{"compound": "Pb3Mg2S5", "space_group": "R-3m", "method": "PET-OMAD-S (machine-learned potential)", "min. optical phonon freq. at Γ (imag. as negative) [cm⁻¹]": 35.82}
{"compound": "ScCuSeTe", "space_group": "#166", "method": "PBEsol", "m_h* (harmonic average over directions) [mₑ]": 0.272}
{"compound": "YScCu₂Te₄", "space_group": "#10", "method": "HSE06", "theoretical E_g (direct) [eV]": 1.308, "m_h* (harmonic average over directions) [mₑ]": 0.330}
{"compound": "Ga₇P₆Sb", "space_group": "#160", "method": "r2SCAN", "min. optical phonon freq. at Γ (imag. as negative) [cm⁻¹]": 38.02}
{"compound": "YIrInGa₄", "space_group": "#123", "method": "MS2", "remark": "doubtful: it includes the strain energy of another functional's geometry", "E_f [eV/atom]": -0.57}
{"compound": "L12 TaIr3", "space_group": "Pm-3m", "system": "at 8 GPa", "method": "PET-MAD-S 1.6 (machine-learned potential)", "remark": "without LO-TO splitting", "highest optical phonon frequency at Γ [cm⁻¹]": 184}
{"compound": "ordered Cd₀.₂₅Hg₀.₇₅S₀.₇₅Te₀.₂₅", "space_group": "#31", "method": "HSEsol", "atomic volume [Å³ per atom]": 27.0}
{"compound": "SrPtTeO₆", "space_group": "#149", "system": "(0001) plane strained biaxially by -4.5%", "method": "r2SCAN", "strain perpendicular to the (0001) plane [%]": 5.002}